Computed values

Mg3Cu2Zn2P4 (space group P-3m1) | r2SCAN+SOC | average DOS within approximately ±0.4 eV of the Fermi level: 0.049 states/eV per atom
Pt<sub>7</sub>Cu (space group Fm-3m), substitutional Al impurity at the Cu site (Al<sub>Cu</sub>), site fraction 1/4 | OFR2 | average DOS within approximately ±0.4 eV of the Fermi level: 1.092 states/eV per atom
ordered Cd<sub>0.75</sub>Zn<sub>0.25</sub>Se (space group Pm) | DD-r2SCANH | calculated largest eigenvalue gap in the neighborhood of the Fermi level: 2.092 eV | calculated energy gap between occupied and unoccupied states: 2.092 eV
VGa<sub>2</sub>O<sub>4</sub> (space group Imma), substitutional Nb impurity at the vanadium site (Nb<sub>V</sub>), site fraction 1/4 | r2SCAN | spin polarization around the Fermi energy: -53.04 % | total spin magnetic moment of the cell: 0.413 μ_B | largest atomic spin magnetic moment: 2.260 μ_B
yttrium selenide fluoride (space group Pnma), neutral interstitial H atom (H<sub>i</sub>), 24-atom supercell, referenced to the pure elements | MACE-MPA-0+D3(BJ) (machine-learned potential) | formation enthalpy: 1.08 eV
Fe<sub>13</sub>Ga<sub>9</sub> (space group C2/m), neutral Fe vacancy (V<sub>Fe</sub>) (site 4 of 6), 44-atom supercell | r2SCAN | average DOS within approximately ±0.4 eV of the Fermi level: 0.506 states/eV per atom | spin polarization around the Fermi energy: -38.50 % | total spin magnetic moment of the cell: 63.02 μ_B | largest atomic spin magnetic moment: 2.802 μ_B
Ta2Nb3C2N3 (space group P3m1), P substituting for C (next to 6 Ta), 1 in 8 | mBEEF | average DOS within approximately ±0.4 eV of the Fermi level: 0.424 states/eV per atom
LaNiGe<sub>2</sub> (space group Cmcm), (001) face, film 6.3 angstroms in thickness | HSE06 | average DOS within approximately ±0.2 eV of the Fermi level: 0.544 states/eV per atom
La6In2Sb (space group P-62m), (10-10) surface, 22.6 Å film | LDA | calculated E<sub>gap</sub>: 0.00 eV
HgZn<sub>4</sub>S<sub>3</sub>Te<sub>2</sub> (space group R3m) | Stillinger-Weber (force field) (remark: without LO-TO splitting) | highest phonon wavenumber at q = 0 (without LO–TO splitting): 418 cm^-1
famatinite-type In<sub>0.25</sub>Ga<sub>0.75</sub>N, (100) face, film 9.3 angstroms in thickness | r2SCAN | electron affinity χ: 3.90 eV
TiTaAl (space group P6<sub>3</sub>/mmc), (10-10) face, film 3.9 angstroms in thickness | LDA | work function Φ: 3.67 eV
Cs2PdF4 (space group P4/mmm), Ba substituting for Cs, 1 in 8 | vdW-DF2 (remark: doubtful: it includes the strain energy of another functional's geometry) | ΔE<sub>sub</sub>: -2.62 eV
Ca<sub>2</sub>LaAl<sub>9</sub> (space group C2/m), neutral La self-interstitial (La<sub>i</sub>), 36-atom supercell, referenced to the pure elements | r2SCAN | formation enthalpy: 2.58 eV
TiMo<sub>2</sub>RuN<sub>4</sub> (space group P-3m1) | r2SCAN | heat of formation: -0.56 eV per atom
ZrSn<sub>2</sub>Se<sub>6</sub>, substitutional P impurity at the Se site (P<sub>Se</sub>) in a sheet, site fraction 1/24 | MS1 | work function Φ: 5.84 eV
neptunyl difluoride (space group R-3m), 2D sheet, 2 monolayers | rVV10+SOC | ionization potential (IP): 7.51 eV
Ga<sub>5</sub>AlN<sub>3</sub>As<sub>3</sub> (space group P31m) | r2SCAN | cell length a: 6.183 Å | c-axis length: 5.995 Å | mass density: 5.375 g/cc | ⟨d<sub>NN</sub>⟩: 2.093 Å | average Ga nearest-neighbor distance: 2.042 Å
La<sub>2</sub>AgZn<sub>4</sub>Ge<sub>3</sub> (space group P-4m2) | r2SCAN | cell length a: 4.320 Å | c-axis length: 10.59 Å
HfZr2CN2 (space group I4/mmm) | r2SCAN-L | average DOS within approximately ±0.2 eV of the Fermi level: 0.266 states/eV per atom
Na<sub>3</sub>AgAu<sub>2</sub>C<sub>6</sub> (space group C2/m) | rev-vdW-DF2 | conduction-band effective mass: 0.30 m₀
Zn<sub>3</sub>Se<sub>2</sub>Te (space group P3m1) | DD-r2SCANH | calculated largest eigenvalue gap in the neighborhood of the Fermi level: 1.653 eV | calculated energy gap between occupied and unoccupied states: 1.653 eV
ScZnRhO<sub>4</sub> (space group Imma), substitutional Pb impurity at the Rh site (Pb<sub>Rh</sub>), site fraction 1/4 | r2SCAN | cell length a: 6.197 Å | unit-cell parameter b: 6.199 Å | c-axis length: 8.598 Å | mean distance between the dopant and its 6 nearest neighbours: 2.319 Å | relative change in volume per atom: 4.122 %
Mo<sub>2</sub>S<sub>2</sub>SeTe (space group Cm), 2D sheet, layer number N = 1 | LDA (remark: doubtful) | electron affinity χ: 4.33 eV